{"formula": "ring-opening step cyclo[CCCHCHCH]* → CHCHCCCH* on Co/Si-terminated CoSi2(110)", "xc": "harmonic transition-state theory on RPBE//rev-vdW-DF2", "remark": "the surface itself rearranges; the barrier may be far too high, as the path may not begin at the reactant's lowest pose", "base-10 logarithm of the forward reaction rate constant in s⁻¹ at 200 °C": -6.7, "base-10 logarithm of the forward reaction rate constant in s⁻¹ at 300 °C": -3.2, "base-10 logarithm of the forward reaction rate constant in s⁻¹ at 400 °C": -0.6, "log10 kb(300 °C) in s⁻¹, backward reaction": 1.3}